Nb3I8, isolated sheet
functional: DFT-PBE
remark: doubtful: the average over energy may be far from the value at the Fermi level itself, and can even change the other way
D(E) averaged from about 0.2 eV below to about 0.2 eV above E_F: 0.489 states/eV per atom

monoclinic ordered Zr0.5Ti0.5PdSi2 (space group Pm, no. 6)
functional: DFT (LDA)
D(E) averaged from about 0.2 eV below to about 0.2 eV above E_F: 0.314 states/eV per atom

tetragonal BaCo2As2 (space group I4/mmm, no. 139), (001)-plane biaxial strain: +3%
functional: DFT-PBEsol
D(E) averaged from about 0.2 eV below to about 0.2 eV above E_F: 0.759 states/eV per atom
spin polarization near the Fermi level: 26.71 %
maximum atom-resolved spin moment: 0.446 μB
energy relative to the unstrained structure: 3.296 meV/atom
average of the two in-plane principal stresses (tension taken as positive): 1.401 GPa

L12 MgAg3 (space group Pm-3m, no. 221), under biaxial strain of +1.5% in the (001) plane, other dimensions fixed
functional: TPSS
D(E) averaged from about 0.2 eV below to about 0.2 eV above E_F: 0.292 states/eV per atom
⟨v_F⟩: 12.59 10⁵ m/s
energy relative to the unstrained structure: 4.619 meV/atom
average of the two in-plane principal stresses (tension taken as positive): 2.681 GPa

ordered Hf0.5Zr0.5SnTe4, isolated sheet, both in-plane lattice constants changed by +1.5%
functional: rSCAN
D(E) averaged from about 0.2 eV below to about 0.2 eV above E_F: 0.221 states/eV per atom

orthorhombic ordered NbAs0.5P0.5 (space group Imm2, no. 44), under biaxial strain of +1.6% in the (001) plane, other dimensions fixed
functional: TPSS
remark: doubtful
D(E) averaged from about 0.2 eV below to about 0.2 eV above E_F: 0.171 states/eV per atom
⟨v_F⟩: 3.123 10⁵ m/s

trigonal TaNbC (space group P3m1, no. 156), (0001)-plane biaxial strain: +0.75%
functional: DFT-r2SCAN
D(E) averaged from about 0.2 eV below to about 0.2 eV above E_F: 0.259 states/eV per atom

ThCr2Si2-type BaRu2As2, (001)-plane biaxial strain: -0.75%
functional: DFT-PBEsol
D(E) averaged from about 0.2 eV below to about 0.2 eV above E_F: 0.382 states/eV per atom